First-principles data

- Hf-Fe-Pt-Al compound HfFePtAl in F-43m, #216: HSE12s electronic density of states near the Fermi level (within about 0.4 eV) 0.699 states/eV per atom, spin polarisation of the electronic states near the Fermi level -45.43 %, largest on-site spin moment 2.573 μB
- CaPS3 in R-3, #148, 2D sheet, layer count 3: r2SCAN+D4 ionization potential 7.08 eV